## film of CrSi2-type NbGe₂(0001) on trigonal Te(10-10)
r²SCAN+rVV10 results
shortest distance across: 2.60 Å
interface dipole: -0.34 eV

## film of rhombohedral Bi₂Te₂Se(0001) on monoclinic Ga₄GeO₈(20-1)
r²SCAN+rVV10 results
work of separation: 0.23 J/m²
shortest distance across: 3.15 Å
interface dipole: -0.37 eV